First-principles data

When bismuth interstitial in amorphous Zr41Si11N48 (initial guess: largest voids, structure relaxed, mean across sites) is calculated with r²SCAN (remark: a learned potential made the glass), the QTAIM charge of Bi at the equilibrium position is -0.59 e, the Bi Bader volume at the local minimum is 30.4 Å³, the local moment on the Bi atom at its resting site is 0 μ_B and the shortest Bi–X distance (X = any atom), relaxed geometry is 2.67 Å.
We ran r²SCAN on vacancy-mediated bismuth diffusion in nickel monoaluminide (NiAl) (Pm-3m) (occupying the Al lattice site, associated with a missing Al atom) (remark: in the lowest pair an atom of Ni has filled the Al vacancy and left its own site empty) and found that its bismuth Bader net charge in the minimum-energy state is -0.06 e, its magnetic moment of Bi in the lowest-energy state is 0 μ_B, its relaxation volume in the lowest-energy state is 4.8 Å³, its minimum Bi-Ni distance in the ground state is 2.55 Å and its minimum Bi-Al distance in the ground state is 2.87 Å.